crystal & system & theory & remark & minimum segregation energy over all sites, relative to a substitutional site in bulk RuAl (negative if bound) [eV] \\
\hline
Ni substituting for Al at the Σ5 (310)[001] symmetric tilt grain boundary in CsCl-type RuAl & one solute atom per 0.84 nm² & DFT-PBEsol & not checked against measurements & -0.58 \\